Simulation summary

MgTi2NbN4 in Cmmm was studied in r2SCAN, where its cell volume per atom equals 10 Å³ per atom.